Calculated properties

Q: What does HISS give for RbKBr2F2 (Cmcm, No. 63)?
A: The theoretical minimum vertical band gap is 4.206 eV.

Task: estimate the MACE-MPA-0 (machine-learned potential) result for Mg2CaBN3 (P63/mmc, No. 194) (under biaxial strain of -1% in the (0001) plane).
Answer: strain-induced change in total energy 1.832 meV per atom and mean biaxial stress (tension positive) -2.071 GPa

Task: estimate the HSE06 result for ordered Hf0.5Ti0.5Rh3 (P4/mmm, No. 123).
Answer: theoretical band gap E_g 0.00 eV

Task: estimate the PBEsol result for Ba2Zn2SnAs (P-6m2, No. 187).
Answer: bulk modulus 42 GPa

Q: What does PBE0 give for SnSb4Te7 (P-3m1, No. 164) (remark: doubtful)?
A: The theoretical minimum vertical band gap is 0.920 eV.

Q: What does r2SCAN+rVV10 give for TaNb3P2N2 (Cm, No. 8)?
A: The formation enthalpy is -0.98 eV/atom.

Task: estimate the r2SCAN+SOC result for ordered AgBr0.75I0.25 (Pm-3m, No. 221).
Answer: atomic volume 25.4 Å³ per atom

Q: What does CHGNet 0.3.0 (machine-learned potential) give for Ca2Co3Au (R-3m) (+2% biaxial strain in the (10-10) plane, other dimensions held)?
A: The strain-induced change in total energy is 7.799 meV per atom and the mean biaxial stress (tension positive) is 3.298 GPa.

Task: estimate the PBEsol result for β-TaNO.
Answer: formation enthalpy -2.07 eV/atom

Task: estimate the HSE06 result for stannite-type Cu2CdSnTe4.
Answer: theoretical minimum vertical band gap 0.677 eV

Q: What does PBEsol give for Be2C3 (Pnnm, No. 58) (+3.6% uniaxial deformation along [010])?
A: The atomic volume is 8.2 Å³ per atom.

Task: estimate the CHGNet 0.3.0 (machine-learned potential) result for LiSrP (P-6m2, No. 187) (under biaxial strain of +2.4% in the (11-20) plane).
Answer: lowest zone-centre optic mode frequency (negative when imaginary) 97.54 cm-1

Task: estimate the r2SCAN+SOC result for LaInO3 (P63/mmc) (-2% uniaxial strain along [11-20]).
Answer: strain-induced change in total energy 2.710 meV per atom and uniaxial stress (+ tensile, − compressive) -2.762 GPa

Q: What does r2SCAN give for ordered Zn0.25Hg0.75S (Amm2, No. 38)?
A: The formation enthalpy is -0.36 eV/atom.

Q: What does rev-vdW-DF2 give for Rh3CuNi4 (P4/mmm, No. 123) (same cell size and shape as Rh3CuAl4)?
A: The DOS near E_F (about ±0.2 eV) is 1.833 states/eV per atom, the DOS spin polarization near E_F is -8.04 % and the maximum local spin moment is 0.450 μ_B.

Task: estimate the PBEsol result for LaCuAuGe2 (F222, No. 22).
Answer: atomic volume 19.0 Å³ per atom

Task: estimate the HSE06 result for ordered Ba0.5Sr0.5F (R-3m, No. 166) ((0001) biaxial strain, ε_∥ = +3%, ε_⊥ = 0).
Answer: lowest zone-centre optic mode frequency (negative when imaginary) 67.40 cm-1

Q: What does PET-OMat-S (machine-learned potential) give for Sr2Ir3Au (R-3m)?
A: The formation enthalpy is -0.31 eV/atom.

Q: What does HSE06+D3 give for ordered BBr0.5I2.5 (Pm, No. 6) (external pressure of 6 GPa) (remark: without LO-TO splitting)?
A: The highest phonon wavenumber at q = 0 (without LO–TO splitting) is 792 cm-1.

Task: estimate the PBEsol result for Na2HgSiS3Te (Cm) (on the lattice of Ag2HgSiS3Te) (remark: without LO-TO splitting).
Answer: highest phonon wavenumber at q = 0 (without LO–TO splitting) 547 cm-1

Task: estimate the LDA result for KNaMg2As2 (P4mm, No. 99).
Answer: atomic volume 23.7 Å³ per atom

Task: estimate the WC result for MoRh (P21/m).
Answer: DOS near E_F (about ±0.2 eV) 0.782 states/eV per atom and avg. Fermi velocity v_F 5.020 10⁵ m/s

Task: estimate the PBEsol result for Re2FeSn3 (Cmmm).
Answer: longitudinal sound speed in the polycrystalline material 4.709 km/s, transverse sound velocity v_t of the polycrystalline aggregate 2.493 km/s and Debye temperature Θ_D from the average sound velocity 309.5 K

Task: estimate the MS-PBEl result for Si2Ge3C (Imm2, No. 44).
Answer: DOS near E_F (about ±0.2 eV) 0.022 states/eV per atom